transition-state theory with Eckart tunneling on PBE0-D3(BJ)//ωB97X-D3(BJ) predicts that the oxidative addition PtCl2(CO)(g) + HI(g) → PtHCl2I(CO)(g) (remark: the same calculation in ωB97M-V missed its lab check on rates; overstated, as the saddle lies below the reactants; may be far slower at low pressure) has a log10 of the rate constant in cm³ molecule⁻¹ s⁻¹ (100 °C, high-pressure limit) of -9.7, a log10 of the rate constant in cm³ molecule⁻¹ s⁻¹ (200 °C, high-pressure limit) of -9.9, a log10 of the rate constant in cm³ molecule⁻¹ s⁻¹ (300 °C, high-pressure limit) of -10.3 and a log10 of the rate constant in cm³ molecule⁻¹ s⁻¹ (400 °C, high-pressure limit) of -10.6.

DFT-r2SCAN gives nitrogen-doped 4H-SiC (P6_3mc) containing 1.0×10²¹ cm⁻³ of substitutional N_C (2.08% of that sublattice) (periodic supercell, dopant charge state q = 0, k site next to 4 Si, undoped r2SCAN cell parameters, site point group 3m, SOC not included) (remark: the same calculation in HSE06 missed its lab check; another form is close in energy, and other methods may prefer it) a calculated change in the band gap (undoped host with as many electrons in jellium) of -0.009 eV, an optical effective mass (undoped host with as many electrons in jellium) of 0.429 m_e and a unscreened plasma energy (undoped host with as many electrons in jellium) of 1.80 eV.

transition-state theory with Eckart tunneling on ωB97M-V//ωB97X-D3(BJ) predicts that the gas-phase ligand-exchange reaction SiHCl3 + AlI3 → SiCl3I + AlHI2 (remark: not checked against measurements) has a log10 of the rate constant in cm³ molecule⁻¹ s⁻¹ (100 °C, high-pressure limit) of -28.6, a log10 of the rate constant in cm³ molecule⁻¹ s⁻¹ (200 °C, high-pressure limit) of -25.9, a log10 of the rate constant in cm³ molecule⁻¹ s⁻¹ (300 °C, high-pressure limit) of -24.0 and a log10 of the rate constant in cm³ molecule⁻¹ s⁻¹ (400 °C, high-pressure limit) of -22.7.

LAK on r2SCAN geometries predicts that a Ga atom (bonded to 4 O; 3.94 Å from the defect) at interstitial H (charge +1; as a hydroxyl; nearest metals Zn at 2.4 Å, In at 2.7 Å, In at 2.9 Å, Zn at 2.9 Å and In at 2.9 Å) in non-crystalline InGaZnO4 (remark: such values missed their lab check; a learned potential made the glass; includes a lasting rearrangement of the glass) has a quadrupole coupling C_Q of ⁷¹Ga of 11.7 MHz.

rev-vdW-DF2 gives a 1T-SnSe2 bilayer in the AA (AbC AbC) configuration (registry given bottom first, anions in caps) (remark: not checked against measurements; sensitive to the choice of valence shells) an interlayer spacing between the facing atomic planes of 2.887 Å.

ωB97M-V//PBE0-D3(BJ) gives the gas-phase reaction CrO2Cl2 + HF → CrO2FCl + HCl (remark: not checked against measurements) a reaction enthalpy at 298 K of 3.6 kJ/mol, a Gibbs energy of reaction at 298 K and 1 bar of 1 kJ/mol, a Gibbs energy of reaction at 500 K and 1 bar of 0.0 kJ/mol and a Gibbs energy of reaction at 700 K and 1 bar of -1 kJ/mol.

optB88-vdW//rev-vdW-DF2 predicts that SiI2* -> SiI* + I* on δ-Ni2Si(100) with Ni termination, in the b < a < c setting (remark: the same calculation in rev-vdW-DF2 missed its lab check; a bond is so stretched that an adsorbate may be little more than its pieces; the saddle has no imaginary mode on a rigid slab) has an activation barrier from the adsorbed reactant of 0.04 eV.

rev-vdW-DF2//r2SCAN+rVV10 gives the reaction Ge2H6(g) → GeH3* + GeH3* (dissociative adsorption; GeH3 goes to the Si atom and GeH3 to the Ge atom) at the two atoms of one dimer (bare Si and bare Ge) on otherwise H-covered Si(001)-2×1 (2.36 nm² cell) (remark: not checked against measurements; other bonds change too; the product isn't quite the equation's) a reaction energy (from the separated reactants to the product) of -1.02 eV.